Simulation summary

| Crystal | Symmetry | Method | Volume [Å³ per atom] |
|---|---|---|---|
| tetragonal Cu3PdPt2 | P4/mmm | PBEsol | 13.2 |
| monoclinic ordered InAl0.5Ga0.5O3 | Cm | r²SCAN+D3(BJ) | 12.2 |